the transition state of the gas-phase protolysis Hf(N(CH3)2)4 + CH3CH(CH3)OH → Hf(CH3CH(CH3)O)(N(CH3)2)3 + HN(CH3)2, singlet path / ωB97X-D3(BJ) / H-N distance (forming bond): 1.50 Å / H-N Mayer bond order (forming bond): 0.24
decomposition of CH3OH* to CH2OH* + H* over Ru(0001) in the presence of coadsorbed cyclopentadienyl (Cp) at 1.3 nm⁻², 1.59 nm² surface supercell / optB88-vdW//rev-vdW-DF2 (remark: the same calculation in rev-vdW-DF2 missed its lab check on clean surfaces' barriers) / activation barrier from the adsorbed reactant: 0.81 eV / reverse activation barrier from the separately adsorbed products: 0.92 eV
tetragonal (P42/nmc) HfO2 with Y on 6.25% of the cation sites and compensating vacancies on 1.56% of the O sites, with the dopants filling adjacent cation planes in turn, normal to the polar phase's c axis, stress-free, Hf30Y2O63 cell / HSE06 on r²SCAN+rVV10 geometries (remark: not checked against measurements) / highest filled level relative to the polar Pca21 phase's (aligned at the anions): -0.11 eV / lowest empty level relative to the polar Pca21 phase's (aligned at the anions): 1.16 eV
interfacial W at coincident Rh(111)/w-AlN(000-1) (N-terminated), one solute per 0.75 nm² of interface, lattice-matched at 4:3 surface cells with a 30° twist, mismatch strain of -0.1% and -0.1% taken up by AlN / r2SCAN (remark: not checked against measurements; an idealized interface, with no sites tried inside the AlN; includes a transfer of charge that parted faces wouldn't have) / free-surface segregation energy from a substitutional site in bulk Rh (negative if bound) (solute on the AlN fracture surface): -0.43 eV
amorphous InGaZnO_x (In/Ga/Zn molar ratio 2/1/1), O atom (bonded to 2 In and 2 Zn; 2.90 Å from the defect) at an O vacancy (charge 0; the missing O was bonded to 2 In, 1 Ga and 1 Zn; nearest metals Ga at 2.2 Å, Zn at 2.2 Å, In at 2.3 Å, In at 2.6 Å and In at 3.0 Å) / LAK on r²SCAN geometries (remark: such values missed their lab check; a learned potential made the glass; includes a lasting rearrangement of the glass) / quadrupole coupling C_Q of ¹⁷O: -1.05 MHz
single C atom inserted into amorphous Ti47N33O20, averaged over cells, excluding ZPE / RPBE on rescaled r²SCAN geometries (remark: not checked against measurements; an unconverged hop may be higher; the chain of hops may not join up in DFT; for H in metallic glasses such barriers are mostly above the measured ones; a learned potential made the glass) / activation energy of permeation (per atom, from diamond): 3.27 eV
ligand-exchange pathway from IrCl3 + Al(C2H5)3 to Ir(C2H5)Cl2 + Al(C2H5)2Cl in the gas phase / CCSD(T)//ωB97X-D3(BJ) (remark: not checked against measurements; a large T1 diagnostic; a species has a lower, rearranged form; strong spin-orbit coupling is left out) / reaction enthalpy at 298 K: -196.7 kJ/mol
α-Al2O3 in R-3c, La on Al's site next to La on Al's site, charge -1, spin 1/2, about C1 symmetry, nucleus: Al with 6 O at 1.79 to 2.08 Å, 2.98 Å from the atom with the most spin / DD-PBE0 on HSE06 geometries (remark: the isotropic part lacks core polarization) / isotropic ²⁷Al hyperfine coupling a: 19.8 MHz / axial ²⁷Al hyperfine coupling b (A∥ = a + 2b): 3.42 MHz